Zr24Sn7TeO64 (space group P-43m) was studied in HSE06, where its theoretical band gap with spin-orbit coupling equals 3.76 eV.
monoclinic La$_{8}$O$_{8}$NS$_{2}$F (space group P2/m) was studied in HSE06, where its theoretical band gap with spin-orbit coupling equals 3.25 eV.
GeSi11C12 (space group P31m) was studied in HSE06+D3, where its theoretical band gap with spin-orbit coupling equals 3.13 eV, its density equals 3.57 g/cm³ and its energy above competing phases equals 32 meV/atom.
Within r2SCANh, triclinic Ag$_{15}$B$_{16}$BrO$_{32}$ (space group P1) is found to have a theoretical band gap with spin-orbit coupling of 2.57 eV, a density of 4.21 g/cm³ and an energy above competing phases of 89 meV/atom.
Within r2SCANh, monoclinic RhTa$_{7}$Nb$_{7}$TcO$_{40}$ (space group Cm) is found to have a theoretical band gap with spin-orbit coupling of 2.07 eV, a density of 4.63 g/cm³ and an energy above competing phases of 90 meV/atom.
triclinic NaLi$_{6}$Pb$_{8}$Cl$_{24}$ (space group P$\bar{1}$) was studied in HSEsol, where its theoretical band gap with spin-orbit coupling equals 2.07 eV, its density equals 4.26 g/cm³ and its energy above competing phases equals 48 meV/atom.
Within HSEsol, trigonal Cu$_{3}$Mg$_{8}$SbO$_{12}$ (space group P$\bar{3}$1m) is found to have a theoretical band gap with spin-orbit coupling of 2.79 eV, a density of 4.12 g/cm³ and an energy above competing phases of 37 meV/atom.
triclinic ordered Na$_{0.5}$Li$_{2.5}$Ga$_{3.5}$Al$_{0.5}$SbTe$_{6}$ (space group P1) was studied in HSE06, where its theoretical band gap with spin-orbit coupling equals 1.76 eV.